With HSE06+BSE, we obtain for Si2H2Cl4 [P21/c] a binding energy of the lowest direct exciton of 1.679 eV, an energy of the lowest bright exciton of 4.109 eV and a refractive index at 589 nm with excitons of 1.826.
With HSE06, we obtain for TaNb2MoC4 [P-1] (C2/m atomic arrangement) a density of states within about 0.4 eV of the Fermi level of 0.278 states/eV per atom.